{"compound": "In3GaP3Sb", "space_group": "Amm2", "system": "(010) surface, 12.5 Å film", "method": "hybrid DFT (HSE06)", "theoretical minimum direct energy gap [eV]": 0.737}